With r²SCAN-D4//ωB97X-D3(BJ), we obtain for the gas-phase dissociative ionization e⁻ + Mo(NMe2) → Mo⁺ + NMe2 + 2 e⁻ (remark: not checked against measurements) a 0 K thermochemical threshold energy of 9.54 eV. With ωB97M-V/SMD//B3LYP-D4, we obtain for the aqueous cleavage of the Si-Si bond of Si(SiH3)F2-SiH3 (a cluster model of silicon) by water (helped by HF) (3 further explicit waters, etchant at 1 mol/L, associative path) (remark: this method missed its lab check) a gas-phase electronic energy component of the Gibbs free energy of activation at 25 °C of 85.8 kJ mol⁻¹, an implicit-solvent correction to the activation free energy at 25 °C of -48.1 kJ mol⁻¹, a ZPE correction to the activation free energy at 25 °C of 2.9 kJ mol⁻¹, a thermal enthalpy component of the free energy barrier at 25 °C of -1.4 kJ mol⁻¹ and an entropic component of the activation free energy (−TΔS, 25 °C) of 56.3 kJ mol⁻¹. With r²SCAN+rVV10, we obtain for the methanol/Co(0001) adsorption system with a clean substrate surface (molecular adsorption, coverage 1.19 nm⁻²) a d_min(O_ads-Co_surf) of 2.13 Å, a largest adsorption-induced change in C-O bond length of 0.020 Å, a largest adsorption-induced change in O-H bond length of 0.007 Å and a largest adsorption-induced change in C-H bond length of -0.004 Å. Calculations on the dissociation step *Ru(C2H4)F4 → *RuF4 + *C2H4 on the (0001) facet of Ru with optB88-vdW//rev-vdW-DF2 (remark: the same calculation in rev-vdW-DF2 missed its lab check) yield an E_a from the adsorbed reactant of 0.83 eV. With scalar-relativistic r²SCAN, we obtain for a homonuclear pair of neutral krypton atoms in isolation (lowest-energy electronic solution found) an energy gap between the two lowest electronic configurations found at 0.4 Å of 0.92 eV, an energy gap between the two lowest electronic configurations found at 0.6 Å of 0.82 eV, an energy gap between the two lowest electronic configurations found at 0.7 Å of 0.74 eV, an energy gap between the two lowest electronic configurations found at 0.8 Å of 0.67 eV, an energy gap between the two lowest electronic configurations found at 0.9 Å of 0.59 eV and an energy gap between the two lowest electronic configurations found at 1 Å of 0.15 eV. Calculations on the gas-phase reaction IrHF2 → IrF + HF with ωB97M(2)//PBE0-D3(BJ) (remark: not checked against measurements; spin-orbit coupling is treated only roughly) yield a ΔH_rxn at 298 K of 212.3 kJ mol⁻¹. Calculations on HBr-induced Al–O bond scission in Al(OH)2(H2O)-OSi(OH)3 (a cluster representing aluminum silicate) in water (with 3 extra waters treated explicitly, 1 mol L⁻¹ preassembled etchant, metal first coordinates the incoming group) with ωB97M-V/SMD//B3LYP-D4 (remark: this method missed its lab check; the metal has fewer neighbors than in many solids, so may react far more easily than its film; the metal may hold too few waters; ωB97M-V's barriers on metals are below measured ones; forms with a further bridge, which can be much lower, were left out) yield a Gibbs free energy barrier at 25 °C (largest rise from the reactants or any preceding minimum) of 60.2 kJ mol⁻¹ and a log₁₀(k_TST/s⁻¹) per bond (25 °C, [preassociated etchant] = 1 M) of 2.2. Calculations on a slab model of the orthorhombic Pbcn HfO2 (110) surface (free-standing, 4 cation layers) (reference cell for hkl: 4.9 × 5.7 × 5.2 Å, adsorbate loading per face: 2 H2O per 39 Å²) with r²SCAN+rVV10 (remark: not checked against measurements) yield a vertical distance from cation layer 1 to cation layer 2, counted from the surface and averaged over the upper and lower faces of 3.718 Å and a vertical distance from cation layer 2 to cation layer 3, counted from the surface and averaged over the upper and lower faces of 3.720 Å. Calculations on a native Ni interstitial in Ni2Al3 (P-3m1) with r²SCAN (remark: not checked against measurements) yield an effective formation energy at 300 °C and exact stoichiometry of 0.57 eV. With a collision-limit estimate on PBE0-D3(BJ), we obtain for the gas-phase reaction AlCl3(CO) → AlCl3 + CO (remark: not checked against measurements) a log10 of an upper bound on the high-pressure rate constant in s⁻¹ at 200 °C of 11.0, a log10 of an upper bound on the high-pressure rate constant in s⁻¹ at 300 °C of 12.0 and a log10 of an upper bound on the high-pressure rate constant in s⁻¹ at 400 °C of 12.8. With HSE06, we obtain for Ca-site Sc in α-CaF2 (remark: less sure for a partly filled d or f shell; a charge may not be stable; the host's gap may be too narrow; this method missed its lab check) an ε(0/2−) − E_v of 9.39 eV and an E_c − ε(0/2−) of 0.06 eV. With PBEsol ΔSCF on r²SCAN geometries, we obtain for a complex of a native N interstitial and a native N interstitial in AlN (charge -2, atom: N with 1 N at 1.52 Å and 4 Al at 1.77 to 2.11 Å, part of the defect) (remark: such values missed their lab check) a N 1s BE shift vs. pristine crystal of -1.04 eV. Calculations on gaseous BMe(OH)2 (name: dihydroxy(methyl)borane) with CCSD(T)//ωB97X-D3(BJ) (remark: not checked against measurements) yield a VIE of 12.11 eV and an adiabatic ionization energy of 10.61 eV. With r²SCAN ΔSCF on r²SCAN+rVV10 geometries, we obtain for a C atom (in C2H5O3Zn; bonded to 2 H, C and Zn) of the adsorbed product of the step O-ZnEt* + O3 → O-Zn(CH2CH2-OOOH)* (earlier: ZnEt2 binds at O-H and loses Et as C2H6) on hydroxyl-terminated wurtzite ZnO(0001) with bridging OH at a surface density of 5.6 nm⁻² (surface coverage 0.92 nm⁻²) (remark: not checked against measurements; the slab has an unscreened polarization field; the product may have lower forms) a core-level C 1s binding-energy shift (relative to C bonded to 2 H, C and Zn in gaseous ZnEt2) of -2.08 eV, an initial-state part of the C 1s shift (relative to C bonded to 2 H, C and Zn in gaseous ZnEt2) of -0.97 eV and a final-state (screening) part of the C 1s shift (relative to C bonded to 2 H, C and Zn in gaseous ZnEt2) of -1.11 eV. Calculations on the metal atom (of those within 4 Å) whose 1s level changes most at interstitial H (charge +1) in amorphous In-Ga-Zn-O (In:Ga:Zn = 2:1:3) with r²SCAN ΔSCF (remark: not checked against measurements; a learned potential made the glass; without the cell's charged background, about 0.2 eV higher per unit of positive charge) yield an average In 3d chemical shift at 4 indium sites from the mean indium binding energy in the defect-free film of 0.11 eV, a minimum In 3d core-level shift (CLS) across 4 In sites, referenced to the mean In binding energy in the defect-free film of -0.49 eV and an E_b(In 3d, highest of 4 In sites) − E_b(In 3d, defect-free film mean) of 0.55 eV. With PBE0-D3(BJ)//ωB97X-D3(BJ), we obtain for gaseous FeCpH(CO) (name: carbonyl(cyclopentadienyl)hydridoiron) (remark: the singlet is spin-contaminated, so the true gap may differ much) a singlet energy relative to the triplet (without ZPE) of 0.41 eV. Calculations on an fcc polycrystalline Ir interconnect with a 1 nm dielectric liner (trench twice as deep as wide, 295 K, diffuse walls, grain length a third of the conductor's width) with LAK + a Boltzmann-Landauer line model (remark: not checked against measurements; some of the line model's inputs missed their lab checks; the functionals differ widely on the bulk resistivity) yield a R/L (w_trench = 12 nm) of 1220 Ω/μm. With LAK on r²SCAN geometries, we obtain for InAs (F-43m) with Te replacing 1.56% of the As atoms (2.8×10²⁰ cm⁻³) (periodic impurity array (q = 0), undoped r2SCAN+rVV10 latt. params., w/o SOC) (remark: not checked against measurements) a folding-corrected band slope dE/dk at the Fermi surface relative to the undoped band's of 1, an unfolded spectral weight at the Fermi level of 99 %, a proportion of the band's wavefunction weight on Te sites at E = E_F of 0.9 % and a projected weight of the undoped band on the atom to be replaced, at the Fermi surface of 0.6 %. Calculations on 1,3-dimethylimidazol-2-ylidene adsorbed on 4H-SiC(0001), with one OH on each top Si atom (molecular adsorption, coverage 1.02 nm⁻²) with r²SCAN+rVV10 (remark: an idealized termination; at best metastable, as a reacted form is lower in r2SCAN+rVV10) yield a d_min(C_ads-H_surf) of 1.69 Å. With detailed balance with unit sticking on RPBE//rev-vdW-DF2, we obtain for HCHO adsorbed on the Al/Sc termination of Al3Sc(111) (remark: the same calculation in rev-vdW-DF2 missed its lab check on binding energies) a base-10 logarithm of the desorption rate constant in s⁻¹ at 200 °C of 2.8, a base-10 logarithm of the desorption rate constant in s⁻¹ at 300 °C of 5.3 and a base-10 logarithm of the desorption rate constant in s⁻¹ at 400 °C of 7.0. Calculations on Zr(NEtMe)4 adsorbed on Mo(110), with half a layer of O in threefold hollows (2×1) (molecular adsorption, coverage 0.55 nm⁻²) with vdW-DF2 (remark: at best metastable, as a reacted form is lower in r2SCAN+rVV10) yield a d_min(Zr_ads-O_surf) of 2.36 Å. With r²SCAN+rVV10, we obtain for Y,Gd-codoped polar orthorhombic (Pca2_1) Hf0.5Zr0.5O2 with Y on 3.12% and Gd on 3.12% of the cation sites and compensating vacancies on 1.56% of the O sites (0 GPa, Hf15Zr15YGdO63 quasirandom supercell, single configuration) (remark: not checked against measurements) an arithmetic mean of the Voigt and Reuss bulk moduli of 211 GPa and a Hill-averaged shear modulus of 105 GPa. Calculations on the reaction AlMe2(OiPr) → AlMe(OiPr)* + Me* (AlMe2(OiPr) = isopropoxodimethylaluminium) on clean TiN(100) (surface cell area 1.16 nm²) with r²SCAN+rVV10 (remark: this method missed its lab check on barriers) yield a reaction barrier from the adsorbed state of 2.06 eV and an E_TS relative to the separated reactants of -0.83 eV. Calculations on epitaxial Ru strained to the in-plane lattice of Nb(100) with rev-vdW-DF2 (remark: the same calculation in r2SCAN+rVV10 missed its lab check on wetting) yield a film growth energy per atom for ML 1 with unstrained bulk metal as the reference (negative sign = wetting) of -0.53 eV, a ΔE_f (ML 2) per atom vs. unstrained bulk metal of 0.89 eV, a ΔE_f (ML 3) per atom vs. unstrained bulk metal of 0.63 eV, a surface energy change Δγ at 1 ML, with the film metal referenced to its bulk of -0.78 J/m2, a monolayer binding energy per adatom, relative to atoms in vacuum, for the first ML (> 0 if bound) of 7.69 eV and an energy of the substrate-capped first monolayer relative to the uncapped overlayer, per film atom of 0.30 eV.